Computed values

At the SevenNet-0 (machine-learned potential) level, MoN (P63/mmc) (+2.4% uniaxial strain along [0001], other dimensions held) shows a strain energy per atom of 14.05 meV per atom and a uniaxial stress σ (positive in tension) of 18.10 GPa.

At the DFT-PBE level, Si2C3 (I-4m2, #119) (shear strain of +5.4% between the [110] and [001] directions) shows a strain energy per atom of 20.13 meV per atom and a τ_shear of 12.48 GPa.